Task: estimate the DFT (r2SCAN) result for cubic antiperovskite Ca3AuN.
Answer: shear modulus 32 GPa and E-modulus 82 GPa

Q: What does r2SCAN+U give for vanadium(III) oxide (Ibca, #73)?
A: The shear modulus is 87 GPa and the E-modulus is 229 GPa.
Experiment gives V2O3 (α-Al2O3 type (trigonal), R-3c) a shear modulus of 81.2 GPa (single crystal, 298 K, Hill average, ultrasonic pulse).

Q: What does DFT (r2SCAN) give for ScPd6Sn (P4/mmm, #123)?
A: The shear modulus is 63 GPa and the E-modulus is 168 GPa.

Q: What does r2SCAN+U give for SrCu2O2 (I41/amd, #141)?
A: The shear modulus is 30 GPa and the E-modulus is 82 GPa.

Q: What does r2SCAN+rVV10 give for Ba2MgAl7 (P-4m2, #115)?
A: The shear modulus is 40 GPa and the E-modulus is 95 GPa.

Task: estimate the DFT (r2SCAN) result for Pd2In (Pnma, #62).
Answer: shear modulus 37 GPa and E-modulus 103 GPa

Q: What does DFT (r2SCAN) give for Sr3In2O6 (Pmc21, #26)?
A: The shear modulus is 51 GPa and the E-modulus is 132 GPa.

Task: estimate the DFT (r2SCAN) result for Pt3Ga5Ge (C2/c, #15).
Answer: shear modulus 21 GPa and E-modulus 59 GPa

Q: What does DFT (r2SCAN) give for TiB (Pnma)?
A: The shear modulus is 202 GPa and the E-modulus is 462 GPa.
In the lab, TiB (Pnma) shows a Young's modulus of 371 GPa.

Q: What does DFT (r2SCAN) give for PtGe32Si31 (P-43m, #215)?
A: The shear modulus is 43 GPa and the E-modulus is 111 GPa.

Q: What does r2SCAN+rVV10 give for P4S4 (P21/c)?
A: The shear modulus is 8 GPa and the E-modulus is 20 GPa.

Q: What does DFT-PBEsol give for Sc5Se8 (C2/m)?
A: The shear modulus is 21 GPa and the E-modulus is 55 GPa.